## TiGe in F-43m
DFT (r2SCAN) results
remark: doubtful: the cell is unstable against strain in DFT
elastic stiffness constant C11: 58.15 GPa
elastic stiffness constant C12: 70.54 GPa
elastic stiffness constant C44: -4.96 GPa

## bcc tin, at 0.5 GPa
GFN1-xTB (tight binding) results
elastic stiffness constant C11: 115.4 GPa
elastic stiffness constant C12: 203.3 GPa
elastic stiffness constant C44: 94.73 GPa

## BiVC2 in R3m
DFT (LDA) results
remark: doubtful: the cell is unstable against strain in DFT
elastic stiffness constant C11: 212.2 GPa
elastic stiffness constant C12: 97.34 GPa
elastic stiffness constant C13: 22.66 GPa
elastic stiffness constant C33: 41.34 GPa
elastic stiffness constant C44: -12.69 GPa

## NaSn2 in I4/mmm
PW91 results
remark: doubtful: the cell is unstable against strain in DFT
elastic stiffness constant C11: 26.34 GPa
elastic stiffness constant C12: 48.56 GPa
elastic stiffness constant C13: 22.68 GPa
elastic stiffness constant C33: 32.57 GPa
elastic stiffness constant C44: 9.85 GPa

## RuCu2 in Fm-3m
DFT-PBE results
elastic stiffness constant C11: 125.6 GPa
elastic stiffness constant C12: 121.3 GPa
elastic stiffness constant C44: -5.12 GPa
largest local magnetic moment (spin contribution): 1.436 Bohr magnetons

## B1 zinc oxide
DFT-PBEsol results
remark: doubtful
elastic stiffness constant C11: 259.4 GPa
elastic stiffness constant C12: 154.2 GPa

## half-Heusler IrMnSb in F-43m
DFT-PBE results
elastic stiffness constant C11: 175.7 GPa
elastic stiffness constant C12: 101.3 GPa
elastic stiffness constant C44: 45.21 GPa
VRH Poisson's ratio: 0.351
polycrystalline longitudinal sound velocity: 4.158 km/s
v_t (polycrystal): 1.994 km/s

## PbSiBi2 in P3m1
PET-MAD-S 1.6 (machine-learned potential) results
elastic stiffness constant C11: 34.08 GPa
elastic stiffness constant C12: 42.78 GPa
elastic stiffness constant C13: 22.19 GPa
elastic stiffness constant C33: 33.12 GPa
elastic stiffness constant C44: 6.97 GPa

## lead titanate in R3m
DFT-PBEsol results
remark: doubtful: the cell is unstable against strain in DFT
elastic stiffness constant C11: 259.5 GPa
elastic stiffness constant C12: 97.03 GPa
elastic stiffness constant C13: 59.61 GPa
elastic stiffness constant C33: 199.9 GPa
elastic stiffness constant C44: -43.31 GPa

## hafnium in Im-3m
DFT-PBE results
remark: doubtful: the cell is unstable against strain in DFT
elastic stiffness constant C11: 76.64 GPa
elastic stiffness constant C12: 115.2 GPa
elastic stiffness constant C44: 54.62 GPa

## In2NiSn in Fm-3m
PET-OMat-S (machine-learned potential) results
elastic stiffness constant C11: 42.83 GPa
elastic stiffness constant C12: 66.49 GPa
elastic stiffness constant C44: -25.86 GPa

## Nb3Pb in Pm-3m
DFT (r2SCAN) results
remark: doubtful: the cell is unstable against strain in DFT
elastic stiffness constant C11: 131.2 GPa
elastic stiffness constant C12: 175.1 GPa
elastic stiffness constant C44: 90.47 GPa

## ThZn4C4 in I4/m
DFT-PBEsol results
remark: doubtful: the cell is unstable against strain in DFT
elastic stiffness constant C11: 164.8 GPa
elastic stiffness constant C12: 128.4 GPa
elastic stiffness constant C13: 117.9 GPa
elastic stiffness constant C33: 240.9 GPa
elastic stiffness constant C44: 9.73 GPa

## Tl3SbO3 in R3m
MACE-MPA-0 (machine-learned potential) results
elastic stiffness constant C11: 17.80 GPa
elastic stiffness constant C12: 8.75 GPa
elastic stiffness constant C13: 9.56 GPa
elastic stiffness constant C33: 23.52 GPa
elastic stiffness constant C44: -2.01 GPa

## Mo9PtTiCu in P4mm
MACE-MPA-0 (machine-learned potential) results
elastic stiffness constant C11: 183.8 GPa
elastic stiffness constant C12: 244.5 GPa
elastic stiffness constant C13: 178.1 GPa
elastic stiffness constant C33: 277.0 GPa
elastic stiffness constant C44: 44.51 GPa

## Fe2Ni3 in I4/mmm
PET-OMat-S (machine-learned potential) results
elastic stiffness constant C11: 168.1 GPa
elastic stiffness constant C12: 233.9 GPa
elastic stiffness constant C13: 138.8 GPa
elastic stiffness constant C33: 286.1 GPa
elastic stiffness constant C44: 95.61 GPa

## TiNbGe2 in R-3m
SevenNet-l3i5 (machine-learned potential) results
elastic stiffness constant C11: 182.3 GPa
elastic stiffness constant C12: 78.58 GPa
elastic stiffness constant C13: 126.2 GPa
elastic stiffness constant C33: 129.3 GPa
elastic stiffness constant C44: 99.47 GPa

## bismuth scandate in P3m1
PET-OMat-S (machine-learned potential) results
remark: doubtful: the cell is unstable against strain in DFT
elastic stiffness constant C11: 146.9 GPa
elastic stiffness constant C12: 133.9 GPa
elastic stiffness constant C13: 60.31 GPa
elastic stiffness constant C33: 104.0 GPa
elastic stiffness constant C44: 47.79 GPa

## PtNiGe3 in P3m1
PET-OMat-S (machine-learned potential) results
elastic stiffness constant C11: 120.9 GPa
elastic stiffness constant C12: 107.2 GPa
elastic stiffness constant C13: 78.47 GPa
elastic stiffness constant C33: 107.6 GPa
elastic stiffness constant C44: -13.51 GPa

## Sc2MnSiN4 in P-6m2
PET-OMat-S (machine-learned potential) results
elastic stiffness constant C11: 103.1 GPa
elastic stiffness constant C12: 216.8 GPa
elastic stiffness constant C13: 93.92 GPa
elastic stiffness constant C33: 108.7 GPa
elastic stiffness constant C44: 102.9 GPa

## CoNi3Cu8 in Pm-3m
SevenNet-0 (machine-learned potential) results
elastic stiffness constant C11: 117.5 GPa
elastic stiffness constant C12: 130.0 GPa
elastic stiffness constant C44: -11.84 GPa

## PtTi in Pm-3m, on the lattice of NiTi
EAM (force field) results
elastic stiffness constant C11: 242.9 GPa
elastic stiffness constant C12: 292.9 GPa
elastic stiffness constant C44: 104.4 GPa

## CoPb in Pm-3m
PET-OMat-S (machine-learned potential) results
elastic stiffness constant C11: 134.4 GPa
elastic stiffness constant C12: 59.82 GPa
elastic stiffness constant C44: -8.32 GPa

## Fe3Ni in Pm-3m, on the lattice of Fe3Pt
SevenNet-0 (machine-learned potential) results
elastic stiffness constant C11: 88.44 GPa
elastic stiffness constant C12: 88.87 GPa
elastic stiffness constant C44: 37.11 GPa

## L21 MnNi2Si
SevenNet-l3i5 (machine-learned potential) results
elastic stiffness constant C11: 152.9 GPa
elastic stiffness constant C12: 171.3 GPa
elastic stiffness constant C44: 82.17 GPa

## ZnSnO2 in P4/nmm
SevenNet-l3i5+D3(BJ) (machine-learned potential) results
elastic stiffness constant C11: 98.97 GPa
elastic stiffness constant C12: 111.0 GPa
elastic stiffness constant C13: 9.54 GPa
elastic stiffness constant C33: 48.68 GPa
elastic stiffness constant C44: -71.04 GPa

## HfZr2SiO8 in I-4
MACE-MPA-0 (machine-learned potential) results
remark: doubtful: the cell is unstable against strain in DFT
elastic stiffness constant C11: 318.2 GPa
elastic stiffness constant C12: 224.2 GPa
elastic stiffness constant C13: 125.2 GPa
elastic stiffness constant C33: 302.7 GPa
elastic stiffness constant C44: -1.45 GPa

## K2CdF2Br2 in P4/mmm
SevenNet-l3i5+D3(BJ) (machine-learned potential) results
elastic stiffness constant C11: 52.65 GPa
elastic stiffness constant C12: 16.31 GPa
elastic stiffness constant C13: 4.00 GPa
elastic stiffness constant C33: 23.16 GPa
elastic stiffness constant C44: -1.36 GPa

## TaCr2MoCN3 in P3m1
SevenNet-l3i5 (machine-learned potential) results
elastic stiffness constant C11: 372.9 GPa
elastic stiffness constant C12: 193.2 GPa
elastic stiffness constant C13: 140.7 GPa
elastic stiffness constant C33: 602.2 GPa
elastic stiffness constant C44: -2.10 GPa

## Pt3Cu3Al2 in R-3m
PET-OMat-S (machine-learned potential) results
elastic stiffness constant C11: 268.5 GPa
elastic stiffness constant C12: 127.8 GPa
elastic stiffness constant C13: 113.6 GPa
elastic stiffness constant C33: 244.3 GPa
elastic stiffness constant C44: 25.30 GPa

## PtAs2O6 in P-31m
PET-OMat-S (machine-learned potential) results
remark: doubtful: the cell is unstable against strain in DFT
elastic stiffness constant C11: 285.5 GPa
elastic stiffness constant C12: 153.9 GPa
elastic stiffness constant C13: 96.92 GPa
elastic stiffness constant C33: 160.6 GPa
elastic stiffness constant C44: 3.75 GPa

## Ca2FeTaO6 in P4/mmm
PET-OMat-S (machine-learned potential) results
elastic stiffness constant C11: 345.4 GPa
elastic stiffness constant C12: 77.80 GPa
elastic stiffness constant C13: 80.15 GPa
elastic stiffness constant C33: 267.6 GPa
elastic stiffness constant C44: -1157 GPa